r2SCAN+rVV10 on r2SCAN geometries gives the recoil ejection of F from the surface of fluorinated (-111) facet of m-HfO2 carrying 18.3 F per nm² (outermost F atom with 1 F-Hf bond to the surface, recoil along the outward surface normal, 1.31 nm² cell, 0 K) (remark: not checked against measurements) a neutral F removal energy at frozen geometry of 7.22 eV.
RPBE on r2SCAN geometries predicts that the recoil ejection of SiF2(OH) from the surface of (101) face of α-cristobalite SiO2 carrying 4.9 F per nm² and then 3.7 added HF per nm² (outward momentum normal to the surface imparted to the entire SiF2(OH) moiety, attached via 1 Si–O bond with its Si lying 1.03 Å beneath the topmost atom, 1.63 nm² simulation cell, 0 K) (remark: not checked against measurements) has a frozen-fragment dissociation energy for loss of neutral SiF2(OH) of 5.75 eV.
RPBE on r2SCAN geometries predicts that the recoil ejection of AlF from the surface of pristine Al(110) after an uptake of 6.7 F atoms nm⁻² (kick along the outward normal to the group AlF as a whole with ligands that it shared with its neighbours, which has 7 Al-Al and 1 F-Al bonds to the surface and whose Al lies 3.85 Å below the highest atom, 0.90 nm² cell at 0 K) (remark: the same calculation in r2SCAN missed its lab check on differences between elements' cohesive energies) has a frozen-fragment dissociation energy for loss of neutral AlF of 3.05 eV.
PBEsol on r2SCAN geometries gives the recoil ejection of MoH from the surface of pristine Mo(110) after an uptake of 10.7 H atoms nm⁻² (kick along the outward normal to the entire MoH group with the ligands it shares with neighbours, 10 Mo–Mo, 2 Mo–H and 2 H–Mo surface bonds, Mo 1.06 Å beneath the top atom, cell area 0.84 nm², 0 K) (remark: the same calculation in r2SCAN missed its lab check on differences between elements' cohesive energies) a frozen-fragment dissociation energy for loss of neutral MoH of 10.16 eV.
RPBE on r2SCAN geometries gives the recoil ejection of SiF(NH2) from the surface of rearranged form of amorphous Si3N4 with NH2 and NH, then modified (added HF: 3.4 per nm²) (kick along the outward normal to the group SiF(NH2) as a whole, which has 2 Si-N bonds to the surface and whose Si lies 2.02 Å below the highest atom, 1.16 nm² cell at 0 K) (remark: not checked against measurements; a learned potential made the glass) a frozen-fragment dissociation energy for loss of neutral SiF(NH2) of 7.21 eV.
PBEsol on r2SCAN geometries predicts that the recoil ejection of SiI from the surface of Si(111):H (1 H per top Si) after H → I exchange at 0.9 sites/nm² (center-of-mass impulse on SiI along the outward normal, with its Si atom 2.49 Å below the highest atom and 3 Si-Si bonds to the substrate, cell area 1.15 nm², T = 0 K) (remark: the same calculation in r2SCAN missed its lab check on differences between elements' cohesive energies) has a frozen-fragment dissociation energy for loss of neutral SiI of 6.18 eV.
RPBE on r2SCAN geometries gives the recoil ejection of Ti from the surface of initially clean TiN(100) with 22.4 O atoms added per nm² (Ti atom 2.15 Å below the topmost atom, with 5 Ti-O bonds to the surface, recoil along the outward surface normal, 0.71 nm² cell, 0 K) (remark: not checked against measurements; the free atom's calculated spin isn't the real one's) a neutral Ti removal energy at frozen geometry of 13.07 eV.
PBEsol on r2SCAN geometries gives the recoil ejection of AlF2 from the surface of rearranged form of amorphous Al2O3 with F (kick along the outward normal to the group AlF2 as a whole with ligands that it shared with its neighbours, which has 4 Al-O and 2 F-Al bonds to the surface and whose Al lies 2.99 Å below the highest atom, 1.11 nm² cell at 0 K) (remark: not checked against measurements; a learned potential made the glass) a frozen-fragment dissociation energy for loss of neutral AlF2 of 12.38 eV.
PBEsol on r2SCAN geometries gives the recoil ejection of InBr from the surface of restructured form of amorphous InGaZnO4 with OH, subsequently with OH swapped for Br at 6.9/nm² (collective outward surface-normal kick of InBr, 3 In-O and 2 In-Br substrate bonds, In 1.83 Å below the highest atom, 1.16 nm² cell, 0 K) (remark: not checked against measurements; a learned potential made the glass) a frozen-fragment dissociation energy for loss of neutral InBr of 6.29 eV.
r2SCAN+rVV10 on r2SCAN geometries predicts that the recoil ejection of MgF4 from the surface of F-modified MgO(100) (O → 2 F, 5.7 per nm²), initially bare (MgF4 incl. shared ligands, outward surface-normal kick, 1 Mg-O, 8 F-Mg surface bonds, Mg 0.16 Å below the top atom, 1.41 nm² cell, 0 K) (remark: not checked against measurements) has a frozen-fragment dissociation energy for loss of neutral MgF4 of 17.95 eV.
PBEsol on r2SCAN geometries gives the recoil ejection of Br from the surface of surface formed when 1.6 Br atoms per nm² are added to clean Ge(100) with p(2×2) dimer buckling (outermost Br atom with 1 Br-Ge bond to the surface, recoil along the outward surface normal, 1.28 nm² cell, 0 K) (remark: the same calculation in r2SCAN missed its lab check on differences between elements' cohesive energies) a neutral Br removal energy at frozen geometry of 3.45 eV.
RPBE on r2SCAN geometries predicts that the recoil ejection of N from the surface of bare β-Mo2N(001) (kick along the outward normal to the N atom, which has 5 N-Mo bonds to the surface and is outermost, 1.44 nm² cell at 0 K) (remark: not checked against measurements) has a neutral N removal energy at frozen geometry of 7.96 eV.